{"compound": "hcp Hf", "space_group": "P63/mmc", "method": "PBE", "near-Fermi-level density of states (DOS, window half-width ≈ 0.2 eV) [states/eV per atom]": 0.794, "average vF [10⁵ m/s]": 3.986, "Drude plasma energy ħω_p averaged over directions [eV]": 4.164, "Drude ħω_p (ab-plane component) [eV]": 4.091, "ħω_p,c [eV]": 4.307, "product of resistivity and electron mean free path, averaged over directions [10⁻¹⁶ Ω m²]": 13.83}
{"compound": "NiCoGeSi", "space_group": "Pmn2₁", "system": "-1.2% biaxial strain in the (001) plane", "method": "PET-OMat-S (machine-learned potential)", "cell volume per atom [Å3/atom]": 12.5}
{"compound": "TiPtSi₂", "space_group": "Pmn2₁", "method": "PET-OMat-S (machine-learned potential)", "cell volume per atom [Å3/atom]": 15.6}
{"compound": "Co₂Fe₂BC", "space_group": "Pm", "method": "PET-OMat-S (machine-learned potential)", "bulk modulus K [GPa]": 216}
{"compound": "Ta3NbO10", "space_group": "Pm", "system": "+1.2% biaxial strain in the (001) plane", "method": "PBE", "harmonic mean of the directional hole effective masses [mₑ]": 5.001}
{"compound": "SnHfSr₃O₇", "space_group": "I4mm", "method": "WC", "conduction-band effective mass [mₑ]": 0.44}
{"compound": "GaAlN2", "space_group": "P3m1", "method": "PBE", "conduction-band effective mass [mₑ]": 0.23}
{"compound": "Sn5Ge3O8", "space_group": "P4mm", "system": "P4mm order with 50% unlike pairs", "method": "mBJ", "conduction-band effective mass [mₑ]": 0.33}
{"compound": "HgB₂CSi", "space_group": "Pmn2₁", "method": "rev-vdW-DF2", "near-Fermi-level density of states (DOS, window half-width ≈ 0.2 eV) [states/eV per atom]": 0.130}
{"compound": "MnTi2SnO6", "space_group": "R3", "system": "+1% biaxial strain in the (0001) plane", "method": "SevenNet-0 (machine-learned potential)", "E(ε) − E(0) [meV atom⁻¹]": 1.932, "average in-plane stress (tensile positive) [GPa]": 2.546}
{"compound": "ordered Mg₀.₅Zn₀.₅Te", "space_group": "Pmc2₁", "method": "HSE06@PBE", "calculated Eg^dir [eV]": 2.313}
{"compound": "BiBa₂SbO₆", "space_group": "R-3", "method": "PBE", "remark": "doubtful: the cell is unstable against strain in DFT", "isotropic Young's modulus in the Voigt–Reuss–Hill (VRH) scheme [GPa]": 121.5}
{"compound": "HfAl₂BaO₆", "space_group": "P4/mmm", "method": "PBE", "Debye temperature from elastic wave velocities [K]": 604.4}
{"compound": "BaSrZr2O6", "space_group": "Amm2", "method": "PBE0@PBE", "calculated band-gap energy [eV]": 5.80}
{"compound": "Fe₂Ti₄CN", "space_group": "P-3m1", "method": "r2SCAN", "magnetization M [Bohr magnetons per atom]": 0.26}
{"compound": "HgSiN₂", "space_group": "P3m1", "method": "AM05", "calculated band-gap energy [eV]": 0.00}